compound  space group  case  method  remark  result
adlayer of Cp on Si-terminated C54-TiSi2(111)  -  1.82 nm² surface supercell  rev-vdW-DF2  not checked against measurements; a forced packing, past saturation  average formation energy per adsorbed species at 6.6 per square nanometre, relative to CH4 and H2 in the gas phase 6.93 eV
amorphous HfO2 with 6.7 OH groups/nm²  -  surface Hf atom (bonded to 6 O, and to O of the adsorbate; 3.2 Å below the adsorbate-free surface's top heavy atom) beside intact adsorbed HCOOH, θ = 0.84 nm⁻²  HSE06 ΔSCF on r²SCAN+rVV10 geometries  its lab check passed, but had no case like this; one small patch, and a learned potential made the glass; at best metastable, as a reacted form is lower; less sure for a transition metal in a compound  Hf 4f7/2 BE shift from the substrate signal 0.43 eV
amorphous oxide with a metal composition of In:Ga:Zn = 1:4:1  -  O atom (bonded to 1 In and 2 Ga; 2.40 Å from the defect) at interstitial H (charge -1; as a hydroxyl; nearest metals Ga at 2.4 Å, Ga at 2.4 Å, Ga at 2.5 Å, In at 2.7 Å and In at 2.9 Å)  LAK on r²SCAN geometries  such values missed their lab check; a learned potential made the glass; metals trap two of the electrons, and in HSE06 such forms are almost never as stable as charge +1; includes a lasting rearrangement of the glass  oxygen-17 quadrupolar coupling C_Q 5.59 MHz
Si vacancy near the interface of HfO2/SiO2 on Si0.75Ge0.25(001) strained to Si  -  3.1 Å into the Si0.75Ge0.25 from interface 1, its upper (001) face against SiO2  HSE06 hybrid DFT  one site in one model; shallow levels aren't counted; the defect moves or rebonds away from this site  q (E_VBM ≤ E_F ≤ E_CBM, Si0.75Ge0.25) -4 e
RuCl3 adsorbed on Al-terminated RuAl(100)  -  -  r²SCAN+rVV10//rev-vdW-DF2  the same calculation in rev-vdW-DF2 missed its lab check on binding energies; a bond is so stretched that an adsorbate may be little more than its pieces; some starts fell apart, so it may be short-lived  harmonic-oscillator adsorption free energy at 10 Pa, 200 °C -4.15 eV; harmonic-oscillator adsorption free energy at 10 Pa, 300 °C -3.86 eV; harmonic-oscillator adsorption free energy at 10 Pa, 400 °C -3.58 eV
Pca2₁ Hf0.5Zr0.5O2 with 6.25% Y on cation sites, compensated by vacancies on 1.56% of O sites  -  epitaxially strained to the (111) plane of the polar phase at +3% biaxial strain, in its own lowest-energy orientation, single Hf15Zr15Y2O63 SQS  r²SCAN+rVV10  not checked against measurements  minimum pseudocubic lattice parameter 5.124 Å; intermediate-length cell edge in the pseudocubic setting 5.137 Å; longest cell edge in the pseudocubic setting 5.323 Å
Si28B24N54C8H10 model of amorphous SiBCN with 8 at.% hydrogen  -  reaction Si-N + H2O → Si-OH + H-N of one molecule with one Si-N bond, one reaction site chosen for its low-lying saddle point, scissile bond 1.86 Å, target Si with a first shell of 3 N and 1 C, leaving N shared by 3 Si at 107° and 119° to the scissile bond  r²SCAN on r²SCAN+rVV10 geometries  not checked against measurements; the glass is a bond-switching model; this glass's gap and easiest reactions may be those of defects  energy of the molecular precursor state relative to the gas-phase molecule plus the empty glass -0.66 eV
one Mg atom on free-standing graphene with a divacancy whose 4 rim atoms are replaced by O  -  where it lands  r²SCAN+rVV10  -  QTAIM charge of Mg 1.05 e; distance of closest approach between Mg and O atoms 2.16 Å
SiC  F-43m  perfect 0° (screw) dislocation, Burgers vector 1/2⟨110⟩, line along ⟨110⟩, core structure: glide set, reconstructed with a double period, dipole array with cores 15 Å apart  dielectric-dependent r²SCAN hybrid on r²SCAN geometries  not checked against measurements  E/L (core + elastic) 2.067 eV/Å
wurtzite ZnO with Ca on 4.17% of the cation sites  -  stress-free, one quasi-random Zn46Ca2O48 cell, single domain  DFT-LDA  not checked against measurements  e33 1.36 C/m²; e31 -0.68 C/m²; e15 -0.52 C/m²; clamped-film piezoelectric coefficient e31,f -1.43 C/m²
TiO2:Ga,Li (rutile, 1 Ga_Ti + 1 Li_i in 8 f.u.)  -  lowest-energy configuration found, zero stress, space group P-1, axes of the ideal rutile cell with a ≤ b  DFT (PBEsol)  the same calculation in r2SCAN+rVV10 missed its lab check; undoped rutile TiO2 comes out much too soft  frequency of the a-polarised soft phonon 20 cm-1; ω_soft (E ∥ b) 20 cm-1; frequency of the c-polarised soft phonon 112 cm-1; fractional soft-mode contribution to ε_ion along a 0.74; fractional soft-mode contribution to ε_ion along b 0.60; soft-mode fraction of the ionic dielectric tensor component ε_ion,cc 0.36
elementary step N2* → 2 N* on Al3Sc(111) with mixed Al/Sc termination  -  -  rev-vdW-DF2  -  breaking N–N bond length in the transition state 1.83 Å; magnitude of the TS imaginary frequency with the slab atoms held fixed 546 cm-1; q_ads(TS), net Bader charge -3.58 e; zero-point energy contribution to the forward activation barrier -0.06 eV
bare (110) face of tungsten  -  reaction Hf(NMe2)4 → Hf(NMe2)3* + NMe2* (Hf(NMe2)4 = tetrakis(dimethylamido)hafnium) at a full inhibitor layer of butanal (bound by butanal → C4H7O* + ½ H2; 4.0 per nm²), 1.48 nm² surface unit cell  rev-vdW-DF2//r²SCAN+rVV10  not checked against measurements; a higher saddle may lie on the way; the inhibitors move aside, over an unknown barrier  transition-state level, with the zero of energy at the separated reactants 2.85 eV; activation barrier from the adsorbed state 3.43 eV; change in transition-state energy on inhibition, inhibited minus uninhibited, most favourable site on each surface 5.86 eV
adsorbate-free Rh (111) facet  -  surface Rh atom (bonded to 9 Rh, and to S of the adsorbate; 0.1 Å above the adsorbate-free surface's top heavy atom; one of 3 alike) beside reacted SOCl2 (split into OS (on Rh) and 2 × Cl (on Rh)), θ = 1.01 nm⁻²  PBEsol ΔSCF on r²SCAN+rVV10 geometries  other products may be lower  binding energy E_b of the rhodium 3d5/2 level with respect to the Fermi energy after calibration to one experimental line 307.00 eV; Rh 3d5/2 BE shift from the substrate signal -0.22 eV
amorphous oxide with a metal composition of In:Ga:Zn = 1:1:2  -  In atom (bonded to 5 O and 1 H; to 6 O without the defect; 1.88 Å from the defect) at interstitial H (charge -1; as H on metal; nearest metals Ga at 1.7 Å, In at 1.9 Å, Zn at 2.7 Å, In at 3.1 Å and Zn at 3.2 Å)  r2SCAN meta-GGA  not checked against measurements; a learned potential made the glass; usually not the lowest form at this charge; without the cell's charged background, about 0.2 eV higher per unit of positive charge; with the core hole its sign may differ  initial-state indium 1s core-electron binding energy minus its mean value in the film without defects 0.21 eV; initial-state indium 1s core-electron binding energy minus that of the same atom without the defect 0.59 eV
the gas-phase dissociative electron attachment e⁻ + Ni(CO)3(N2) → Ni(CO)3⁻ + N2  -  -  PBE0-D3(BJ)//ωB97X-D3(BJ)  not checked against measurements  thermochemical reaction threshold ΔE(0 K) -0.93 eV